Crystal & Space group & Functional & Remark & Result \\
\hline
TlHg6Se4Br5 & I4/m & r2SCAN+rVV10 & - & elastic constant C16 -0.4 GPa \\
Hf4AlC2O & P-6m2 & r2SCAN meta-GGA & - & elastic constant C11 359 GPa; elastic constant C12 73.1 GPa; elastic constant C13 93.7 GPa; elastic constant C33 324 GPa; elastic constant C44 96.5 GPa \\
Y2RhIr3 & R-3m & r2SCAN meta-GGA & - & elastic constant C11 331 GPa; elastic constant C12 155 GPa; elastic constant C13 129 GPa; elastic constant C33 330 GPa; elastic constant C44 78.4 GPa; elastic constant C14 16.7 GPa \\
La2TaIr4Ge3 & P-4m2 & r2SCAN meta-GGA & - & elastic constant C11 225 GPa; elastic constant C12 134 GPa; elastic constant C13 135 GPa; elastic constant C33 226 GPa; elastic constant C44 60.0 GPa; elastic constant C66 67.8 GPa \\
stannous tungstate & P21/c & r2SCAN meta-GGA & - & elastic constant C46 5.0 GPa \\
Nb8O3(PO4)(P2O7)7 & P1 & r2SCAN meta-GGA & - & elastic constant C45 4.2 GPa; elastic constant C46 3.0 GPa; elastic constant C56 -12.1 GPa \\
Sn4OS3 & Pmn21 & r2SCAN+rVV10 & - & elastic constant C11 68.1 GPa; elastic constant C12 33.7 GPa; elastic constant C13 11.9 GPa; elastic constant C22 29.2 GPa; elastic constant C23 7.6 GPa; elastic constant C33 56.5 GPa \\
Ag4MnGe2S7 & Cc & r2SCAN meta-GGA & - & elastic constant C46 0.5 GPa \\
Sr3OS2 & C2/c & r2SCAN meta-GGA & - & elastic constant C44 31.1 GPa; elastic constant C55 36.1 GPa; elastic constant C66 29.2 GPa; elastic constant C15 0.7 GPa; elastic constant C25 0.5 GPa; elastic constant C35 0.8 GPa \\
Y2CrC2 & C2/m & r2SCAN meta-GGA & - & elastic constant C44 53.0 GPa; elastic constant C55 68.4 GPa; elastic constant C66 59.5 GPa; elastic constant C15 5.2 GPa; elastic constant C25 -8.8 GPa; elastic constant C35 17.9 GPa \\
Sc2RhGa2 & C2/m & r2SCAN meta-GGA & - & elastic constant C11 139 GPa; elastic constant C12 88.1 GPa; elastic constant C13 81.4 GPa; elastic constant C22 116 GPa; elastic constant C23 104 GPa; elastic constant C33 124 GPa \\
lithium scandium tetrafluoride & I41/a & r2SCAN meta-GGA & - & elastic constant C11 163 GPa; elastic constant C12 63.5 GPa; elastic constant C13 67.8 GPa; elastic constant C33 184 GPa; elastic constant C44 38.2 GPa; elastic constant C66 16.3 GPa \\
SrMnF5 & C2/c & r2SCAN+U & - & elastic constant C46 -9.9 GPa \\
Pd4Au3Bi & I4/mmm & r2SCAN meta-GGA & elastically unstable & elastic constant C11 222 GPa; elastic constant C12 79.1 GPa; elastic constant C13 130 GPa; elastic constant C33 201 GPa; elastic constant C44 45.3 GPa; elastic constant C66 -4.0 GPa \\
CsH3PO3F & P21/c & r2SCAN+rVV10 & - & elastic constant C46 1.3 GPa \\
SrLaPt10 & Pmmm & r2SCAN meta-GGA & - & elastic constant C44 65.5 GPa; elastic constant C55 76.5 GPa; elastic constant C66 77.2 GPa \\
Sc6GaAs2S3 & C2/m & r2SCAN meta-GGA & - & elastic constant C44 84.1 GPa; elastic constant C55 51.3 GPa; elastic constant C66 48.8 GPa; elastic constant C15 12.5 GPa; elastic constant C25 -8.6 GPa; elastic constant C35 -7.8 GPa \\
Co3Mn(PO4)4 & Pm & r2SCAN+U & - & elastic constant C11 136 GPa; elastic constant C12 0.4 GPa; elastic constant C13 70.0 GPa; elastic constant C22 129 GPa; elastic constant C23 5.6 GPa; elastic constant C33 162 GPa \\
neptunium(V) oxide & C2/c & r2SCAN meta-GGA & - & elastic constant C11 213 GPa; elastic constant C12 27.9 GPa; elastic constant C13 63.5 GPa; elastic constant C22 247 GPa; elastic constant C23 97.5 GPa; elastic constant C33 158 GPa \\
LaZn2GaAl & Imm2 & r2SCAN meta-GGA & - & elastic constant C44 68.4 GPa; elastic constant C55 69.2 GPa; elastic constant C66 54.0 GPa \\
Zn2Al2S5 & P21 & r2SCAN meta-GGA & - & elastic constant C46 -0.1 GPa \\
ScZrNi4Al2 & P-6m2 & r2SCAN meta-GGA & - & elastic constant C11 227 GPa; elastic constant C12 117 GPa; elastic constant C13 102 GPa; elastic constant C33 198 GPa; elastic constant C44 51.3 GPa \\
Y8PdCu2 & C2/m & r2SCAN meta-GGA & - & elastic constant C46 2.8 GPa \\
AgCN4H4 & P-1 & r2SCAN+rVV10 & - & elastic constant C11 61.5 GPa; elastic constant C12 28.2 GPa; elastic constant C13 25.2 GPa; elastic constant C22 39.4 GPa; elastic constant C23 23.5 GPa; elastic constant C33 42.0 GPa \\